First-principles data

With MS-B86bl, we obtain for cubic HfZr3Co4Ni4Zn4 in #215 (remark: doubtful: it includes the strain energy of another functional's geometry) an enthalpy of mixing ΔH_mix from the F-43m end members ZrCoNiZn and HfCoNiZn of 0.520 meV atom⁻¹.